First-principles data

With PET-OMat-S (machine-learned potential), we obtain for MgSc2SnSi [Pmc21] a ΔEf of -0.55 eV/atom.